| crystal | symmetry | case | method | remark | result |
|---|---|---|---|---|---|
| Ag3AsSe4 | P-43m | - | OFR2 | doubtful | density of electronic states g(E) within roughly 0.2 eV on either side of the Fermi level 0.455 states/eV per atom |
| intermetallic Mg6LaHf | P4/mmm | - | BLYP | - | density of electronic states g(E) within roughly 0.2 eV on either side of the Fermi level 0.545 states/eV per atom |
| intermetallic WRuCoNi | Pmmm | - | OFR2 | - | density of electronic states g(E) within roughly 0.2 eV on either side of the Fermi level 0.584 states/eV per atom; Fermi velocity averaged over the Fermi surface 3.322 10⁵ m/s; degree of spin polarisation around E_F -11.50 %; maximum local spin moment 0.768 Bohr magnetons |
| intermetallic TaRuRhCu | Pmmm | - | TM | - | density of electronic states g(E) within roughly 0.2 eV on either side of the Fermi level 0.922 states/eV per atom; Fermi velocity averaged over the Fermi surface 2.702 10⁵ m/s |
| intermetallic TiRh5 | Cmmm | uniaxially strained by -1% along [001] | HISS | - | density of electronic states g(E) within roughly 0.2 eV on either side of the Fermi level 0.572 states/eV per atom; strain-induced change in total energy 1.313 meV atom⁻¹; uniaxial stress σ (positive in tension) -3.025 GPa |
| intermetallic TaNbV3 | Cm | at 6 gigapascals | HSE12s | - | density of electronic states g(E) within roughly 0.2 eV on either side of the Fermi level 0.968 states/eV per atom |
| NiSe (nickel selenide) | R-3m | - | HSE06 | - | density of electronic states g(E) within roughly 0.2 eV on either side of the Fermi level 0.556 states/eV per atom; Fermi velocity averaged over the Fermi surface 5.551 10⁵ m/s |
| intermetallic Ti2TaW3 | P3m1 | - | optB88-vdW | - | density of electronic states g(E) within roughly 0.2 eV on either side of the Fermi level 1.103 states/eV per atom |
| intermetallic Zr3Pt2NiGa3 | P-62m | - | HSE06 | - | density of electronic states g(E) within roughly 0.2 eV on either side of the Fermi level 0.178 states/eV per atom |
| C40 TaGe2 | - | at 20 gigapascals | r2SCAN | - | density of electronic states g(E) within roughly 0.2 eV on either side of the Fermi level 0.334 states/eV per atom |
| ordered HgS0.75Se0.25 | I4/mmm | using the Cd4S3Se cell parameters | LAK | - | density of electronic states g(E) within roughly 0.2 eV on either side of the Fermi level 0.430 states/eV per atom |
| WIr2Cu | I4/mmm | - | vdW-DF2 | - | density of electronic states g(E) within roughly 0.2 eV on either side of the Fermi level 0.426 states/eV per atom; Fermi velocity averaged over the Fermi surface 5.969 10⁵ m/s |
| Bi3AlO | Pm-3m | - | HSE06 | - | density of electronic states g(E) within roughly 0.2 eV on either side of the Fermi level 0.571 states/eV per atom |
| intermetallic NbFePtPd | I-4m2 | - | LDA (VWN) | - | density of electronic states g(E) within roughly 0.2 eV on either side of the Fermi level 1.178 states/eV per atom; Fermi velocity averaged over the Fermi surface 2.297 10⁵ m/s; degree of spin polarisation around E_F -68.32 %; maximum local spin moment 2.122 Bohr magnetons |
| Rh | I4/mmm | - | HSE12 | - | density of electronic states g(E) within roughly 0.2 eV on either side of the Fermi level 0.661 states/eV per atom; Fermi velocity averaged over the Fermi surface 11.75 10⁵ m/s |
| intermetallic VRuPtAu | Pmmm | - | LDA (VWN) | - | density of electronic states g(E) within roughly 0.2 eV on either side of the Fermi level 1.045 states/eV per atom; Fermi velocity averaged over the Fermi surface 2.558 10⁵ m/s; degree of spin polarisation around E_F 47.54 %; maximum local spin moment 0.759 Bohr magnetons |
| Fe2NiGa inverse Heusler alloy | - | using the Fe2NiSi cell parameters | r2SCAN-L | - | density of electronic states g(E) within roughly 0.2 eV on either side of the Fermi level 0.442 states/eV per atom; Fermi velocity averaged over the Fermi surface 4.367 10⁵ m/s; degree of spin polarisation around E_F -3.00 %; maximum local spin moment 2.625 Bohr magnetons |
| SrIr2Ge2 (strontium iridium germanide) | I4/mmm | - | BLYP | - | density of electronic states g(E) within roughly 0.2 eV on either side of the Fermi level 0.262 states/eV per atom |
| intermetallic NiCuIn | Imma | using the NiAuIn cell parameters | r2SCAN | - | density of electronic states g(E) within roughly 0.2 eV on either side of the Fermi level 0.418 states/eV per atom; maximum local spin moment 0.000 Bohr magnetons; free-carrier plasma energy averaged over all directions 3.304 eV; ⟨ρλ⟩ (orientational average) 22.24 10⁻¹⁶ Ω m² |
| YNb2B6 (yttrium niobium boride) | P6/mmm | - | optB88-vdW | - | density of electronic states g(E) within roughly 0.2 eV on either side of the Fermi level 0.244 states/eV per atom |
| intermetallic CaIrCu | Imma | using the CaIrPd cell parameters | r2SCAN | - | density of electronic states g(E) within roughly 0.2 eV on either side of the Fermi level 0.707 states/eV per atom; free-carrier plasma energy averaged over all directions 3.965 eV; ⟨ρλ⟩ (orientational average) 14.02 10⁻¹⁶ Ω m² |
| intermetallic MoVW2 | F-43m | - | WC | - | density of electronic states g(E) within roughly 0.2 eV on either side of the Fermi level 0.457 states/eV per atom; Fermi velocity averaged over the Fermi surface 7.063 10⁵ m/s |
| LaScNi2Al4 | Amm2 | - | PBEsol | - | density of electronic states g(E) within roughly 0.2 eV on either side of the Fermi level 0.620 states/eV per atom; isotropic shear modulus μ (Hill approximation) 42.99 GPa; VRH-averaged elastic modulus E 111.3 GPa; isotropic Poisson ratio (VRH) 0.294; longitudinal wave speed c_L in a polycrystal 5.468 km s⁻¹; transverse sound velocity v_t of the polycrystalline aggregate 2.953 km s⁻¹ |
| intermetallic Mo3Cu2 | I4/mmm | - | PBEsol | - | density of electronic states g(E) within roughly 0.2 eV on either side of the Fermi level 0.849 states/eV per atom; isotropic shear modulus μ (Hill approximation) 82.91 GPa; VRH-averaged elastic modulus E 221.7 GPa; elastic tensor component C11 311.4 GPa; elastic tensor component C12 193.1 GPa; elastic tensor component C13 175.3 GPa |